First-principles data

Crystal, Case, Functional, Remark, Shift of the top interface's electron barrier from the stoichiometric interface's [eV]
ferroelectric o-phase (Pca21) Hf0.5Zr0.5O2 (001) layer between two grounded N-terminated TiN (111) contacts, "8 cation planes thick, ordered alloy, rock-salt TiN strained to fit the film, abrupt single-domain model, polarization counted from cubic fluorite, with 1/2 O added and 1/2 H added for each outermost cation at its top interface, polarized away from the top interface", r²SCAN+rVV10, not checked against measurements; an electrode reconstructed; an electrode reconstructed in the reference capacitor, 0.56